DFT results

With DD-r2SCAN, we obtain for the (V_Ga–Sn_Ga) defect complex in zincblende GaAs (total magnetic moment 2 μB for q = 0 and 1 μB for q = -1) (remark: the carrier changes its orbital on the way; such barriers missed their lab check, and real ones can be far lower) an electron capture barrier from Marcus theory (initial charge state 0) of 1.61 eV and a hole capture barrier from Marcus theory (initial charge state -1) of 0.09 eV.
Calculations on Re_Al in wurtzite AlN (total magnetic moment 2 μB for q = +2 and 1 μB for q = +1) with HSE06 (remark: such barriers missed their lab check, and real ones can be far lower) yield an electron capture barrier from Marcus theory (initial charge state +2) of 2.15 eV, a hole capture barrier Eb (classical, CCD, initial charge state q = +1) of 1.04 eV and a hole capture barrier from Marcus theory (initial charge state +1) of 0.86 eV.
With HSE06, we obtain for the (Pt_Si–In_Si) defect complex in c-Si (total magnetic moment 0 μB for q = +1 and 1 μB for q = 0) (remark: the carrier changes its orbital on the way; such barriers missed their lab check, and real ones can be far lower) an electron capture barrier from Marcus theory (initial charge state +1) of 0.61 eV and a hole capture barrier from Marcus theory (initial charge state 0) of 0.11 eV.
Calculations on the (H_i–Li_Ga) defect complex in monoclinic Ga2O3 (at the Ga site with 4 O neighbors (average distance 1.84 Å), spin moment 2 μB in the +1 charge state and 1 μB in the 0 charge state) with r²SCAN (remark: from an extrapolated curve; such barriers missed their lab check, and real ones can be far lower) yield an electron capture barrier from Marcus theory (initial charge state +1) of 1.14 eV.